Computed values

optB88-vdW//r2SCAN+rVV10 run on a-HfO₂ slab with 6.7 surface OH per nm², reaction [C2H3O2]* + HfCp2Cl2 → Cl* + [C2H3O2]Hf(C5H5)2Cl* (HfCp2Cl2 = dichlorobis(cyclopentadienyl)hafnium) at a full inhibitor layer of acetic acid (bound by AcOH + OH* → C2H3O2* + H2O; 6.7 per nm²), surface cell area 1.19 nm² (remark: not checked against measurements; in the adsorbed product the ligand only bridges to the surface; one patch of a glass that a learned potential made) finished: energy change of reaction from isolated reactants to adsorbed products = 0.03 eV
PBE0-D3(BJ)//ωB97X-D3(BJ) run on gas-phase dissociative electron attachment e⁻ + Mo(NtBu)2Br2 → Mo(NtBu)2Br + Br⁻ (remark: not checked against measurements) finished: thermodynamic energy threshold E_thr at 0 K = 0.38 eV
PBEsol on r2SCAN+rVV10 geometries run on V_O at the 180° (010) domain wall in orthorhombic Pca2_1 Hf₀.₅Zr₀.₅O₂, with the tetragonal pattern reversed and the polar layers in register, which is locally Pbca, cations ordered in planes that alternate along c, charge +1, defect at (0.25, 0.25, 0.25) of the non-polar parent's cell, 4-fold O site, one defect per 53 Å² of wall (remark: not checked against measurements; uncorrected for its images' field, which can attract the wall) finished: E_bind (defect–wall, positive when attractive) = -0.001 eV, absolute domain-to-domain energy difference of the defect = 0.014 eV
r2SCAN-D4//ωB97X-D3(BJ) run on the gas-phase dissociative ionization e⁻ + N(OH) → N⁺ + OH + 2 e⁻ (remark: not checked against measurements) finished: thermodynamic energy threshold E_thr at 0 K = 17.99 eV
r2SCAN+rVV10 run on CO adsorbed on bare α-Al2O3(0001), coverage 0.73 per nm², intact finished: shortest bond from adsorbate C to surface Al = 2.15 Å, largest change in carbon-oxygen bond length on adsorption = -0.007 Å
HISS run on regular network Al-O bond near the interface of a-InGaZn₄O₇ with an a-Al₂O₃ overlayer, 1.3 Å into the amorphous Al2O3 from interface 2, total charge 0, reaction: among the atoms of Al-O + HF, a step that breaks Ga-O, In-O, Zn-F, Zn-O, O-Al, O-H, Al-O and Al-O and forms In-O, Zn-O, O-Al, O-H, O-Al, Al-O, Al-F and Al-F (remark: one path at one site in one model; a more direct path may be much lower; more than one step, with one saddle converged; not checked against measurements) finished: saddle-point energy relative to the neutral site and HF at infinite separation = 1.70 eV
r2SCAN meta-GGA run on InGaZnO₄ quenched into the amorphous state at 270 K ps⁻¹, Zn atom (bonded to 4 O; 3.38 Å from the defect) at an O vacancy holding one H (charge -1; as H on metal; the missing O was bonded to 2 In and 2 Ga; nearest metals Ga at 2.1 Å, In at 2.4 Å, Ga at 2.4 Å, In at 2.8 Å and In at 3.2 Å) (remark: such values missed their lab check; a learned potential made the glass; it may ionize in a larger cell; metals trap two of the electrons, and in HSE06 such forms are almost never as stable as charge +1; includes a lasting rearrangement of the glass) finished: zinc-67 quadrupolar coupling C_Q = 16.4 MHz, electric field gradient asymmetry parameter = 0.25
r2SCAN+rVV10 run on NH₂/NH₃-terminated AlN(0001), with NH₂ on 3/4 and NH₃ on 1/4 of the topmost Al atoms, tetrakis(tert-butoxo)hafnium adsorbed, surface cell area 1.00 nm² (remark: not checked against measurements; crowded by its periodic images; the polar slab has an unscreened field) finished: adsorption energy for molecular (undissociated) adsorption, negative if favorable = -1.13 eV